Simulation summary

| Crystal | Space group | System | Functional | Adsorption energy of S by RPBE [eV] |
|---|---|---|---|---|
| Ni5MgAs2 | Immm | (121) face, slab: large | RPBE | -1.55 |